Nb2MoW (space group Imm2) by optB88-vdW => electronic density of states near the Fermi level (within about 0.4 eV) 0.695 states/eV per atom
Nb2Mo2V3CrC4 (space group I4mm) by DFT-PBEsol => longitudinal wave speed c_L in a polycrystal 7.965 km/s, transverse elastic wave velocity in the polycrystal 4.583 km/s, Debye characteristic temperature from elastic data 672.9 K
monoclinic C2CaN2S2 (space group C2/c) by optB88-vdW => calculated band gap 3.46 eV
orthorhombic As2AuBa2Cu (space group Amm2) by optB86b-vdW => electronic density of states near the Fermi level (within about 0.4 eV) 0.189 states/eV per atom